1. m-ZrO2 (111) slab in vacuum (P21/c, 6 cation layers), 1 Zr replaced by Sr in the middle of the film, with 1 O vacancy, per 49 Å² cell, no adsorbates: PBEsol on r2SCAN+rVV10 geometries (remark: not checked against measurements) solution energy (taking up rock-salt SrO and giving off monoclinic ZrO2) 1.238 eV per Sr, magnitude of the change on doping in the vacuum-level step 0.28 eV